| Crystal | Symmetry | System | Functional | Result |
|---|---|---|---|---|
| Cd3BeS4 | I-42m | - | DFT-r2SCAN | lattice thermal conductivity in its best direction at 300 K by the Boltzmann equation in r2SCAN 6.72 W/(m K) |
| AgMgInTe3 | Cm | - | r²SCAN+rVV10 | lattice thermal conductivity in its best direction at 300 K by the Boltzmann equation in r2SCAN 1.88 W/(m K) |
| hexagonal gallium telluride | P63/mmc | - | r²SCAN+rVV10 | lattice thermal conductivity in its best direction at 300 K by the Boltzmann equation in r2SCAN 17.81 W/(m K) |
| Al6WO12 | R-3 | - | DFT-r2SCAN | lattice thermal conductivity in its best direction at 300 K by the Boltzmann equation in r2SCAN 7.16 W/(m K) |
| ZnBeGe2N4 | Pc | temperature: 300 | DFT-r2SCAN | lattice thermal conductivity in its best direction at 300 K by the Boltzmann equation in r2SCAN 45.27 W/(m K); mean lattice thermal conductivity with one isotope of each element at 300 K by the Boltzmann equation in r2SCAN 47.92 W/(m K); share of the heat-carrying phonons' scattering that is by four-phonon collisions at 300 K by the Boltzmann equation in r2SCAN 2.0 %; free path beyond which half of the heat is carried at 300 K by the Boltzmann equation in r2SCAN 231.1 nm; lattice thermal conductivity along a at 300 K by the Boltzmann equation in r2SCAN 40.45 W/(m K); lattice thermal conductivity along b at 300 K by the Boltzmann equation in r2SCAN 43.52 W/(m K) |
| chalcopyrite copper aluminum disulfide | - | temperature: 300 | DFT-r2SCAN | lattice thermal conductivity in its best direction at 300 K by the Boltzmann equation in r2SCAN 7.15 W/(m K); mean lattice thermal conductivity with one isotope of each element at 300 K by the Boltzmann equation in r2SCAN 7.10 W/(m K); share of the heat-carrying phonons' scattering that is by four-phonon collisions at 300 K by the Boltzmann equation in r2SCAN 14.0 %; free path beyond which half of the heat is carried at 300 K by the Boltzmann equation in r2SCAN 322.6 nm; lattice thermal conductivity along a at 300 K by the Boltzmann equation in r2SCAN 7.15 W/(m K); lattice thermal conductivity along b at 300 K by the Boltzmann equation in r2SCAN 7.15 W/(m K) |
| MgZn3O4 | Cm | - | DFT-r2SCAN | lattice thermal conductivity in its best direction at 300 K by the Boltzmann equation in r2SCAN 31.82 W/(m K) |
| SnGa2MgAs4 | I-42m | - | r²SCAN+rVV10 | lattice thermal conductivity in its best direction at 300 K by the Boltzmann equation in r2SCAN 16.33 W/(m K) |
| Ge2SiS6 | C2/c | - | r²SCAN+rVV10 | lattice thermal conductivity in its best direction at 300 K by the Boltzmann equation in r2SCAN 2.20 W/(m K) |
| Y3InS6 | R3 | - | DFT-r2SCAN | lattice thermal conductivity in its best direction at 300 K by the Boltzmann equation in r2SCAN 3.19 W/(m K) |
| AlMg2CuSe4 | I-4 | temperature: 300 | r²SCAN+rVV10 | lattice thermal conductivity in its best direction at 300 K by the Boltzmann equation in r2SCAN 6.60 W/(m K); mean lattice thermal conductivity with one isotope of each element at 300 K by the Boltzmann equation in r2SCAN 6.55 W/(m K); share of the heat-carrying phonons' scattering that is by four-phonon collisions at 300 K by the Boltzmann equation in r2SCAN 18.6 %; free path beyond which half of the heat is carried at 300 K by the Boltzmann equation in r2SCAN 117.7 nm; lattice thermal conductivity along a at 300 K by the Boltzmann equation in r2SCAN 6.60 W/(m K); lattice thermal conductivity along b at 300 K by the Boltzmann equation in r2SCAN 6.60 W/(m K) |
| Cu2CdSiTe2Se2 | C2 | temperature: 300 | DFT-r2SCAN | lattice thermal conductivity in its best direction at 300 K by the Boltzmann equation in r2SCAN 3.63 W/(m K); mean lattice thermal conductivity with one isotope of each element at 300 K by the Boltzmann equation in r2SCAN 3.48 W/(m K); share of the heat-carrying phonons' scattering that is by four-phonon collisions at 300 K by the Boltzmann equation in r2SCAN 14.5 %; free path beyond which half of the heat is carried at 300 K by the Boltzmann equation in r2SCAN 132.7 nm; lattice thermal conductivity along a at 300 K by the Boltzmann equation in r2SCAN 3.24 W/(m K); lattice thermal conductivity along b at 300 K by the Boltzmann equation in r2SCAN 3.56 W/(m K) |
| sulvanite (VCu3S4) | - | - | DFT-r2SCAN | lattice thermal conductivity in its best direction at 300 K by the Boltzmann equation in r2SCAN 8.70 W/(m K) |
| Ca2In2SeS4 | P-3m1 | - | r²SCAN+rVV10 | lattice thermal conductivity in its best direction at 300 K by the Boltzmann equation in r2SCAN 9.90 W/(m K) |
| Zn3In2Te6 | R3 | - | DFT-r2SCAN | lattice thermal conductivity in its best direction at 300 K by the Boltzmann equation in r2SCAN 3.07 W/(m K) |
| antifluorite lithium oxide | - | - | DFT-r2SCAN | lattice thermal conductivity in its best direction at 300 K by the Boltzmann equation in r2SCAN 22.40 W/(m K) |